Computed values

## Ag(C6H4N2)2(NO3) (C2, monoclinic)
r2SCAN+rVV10 results
silver electric field gradient (Vzz): -17.8 ×10²¹ V/m²
(Vxx − Vyy)/Vzz at the Ag site: 0.58

## Ca3Ag2Ga7 (R-3m)
DFT (r2SCAN) results
occupation n_4d per Ag atom: 9.7
occupied Ag 4d band center relative to the Fermi level: -5.48 eV
occupation n_4s per Ga atom: 1.2
occupied Ga 4s band center relative to the Fermi level: -6.32 eV
occupation n_4p per Ga atom: 2.5
occupied Ga 4p band center relative to the Fermi level: -3.18 eV

## Ca3Se2O6Cl2 (C2, monoclinic)
DFT (r2SCAN) results
average atomic basin volume of calcium from Bader analysis: 12.4 Å³
average atomic basin volume of selenium from Bader analysis: 15.3 Å³
average atomic basin volume of chlorine from Bader analysis: 31.2 Å³
average atomic basin volume of oxygen from Bader analysis: 14.6 Å³

## BaSrW2O8 (I-4m2)
DFT (r2SCAN) results
electron effective mass for density of states calculations: 1.1 m_e
conduction band effective density of states Nc at 300 K: 2.9e+19 per cm³
E_CB2 − E_CB1: 0.46 eV
mh*: 3.8 m_e
valence band DOS mass: 14 m_e
300 K effective density of valence-band states NV: 1.3e+21 per cm³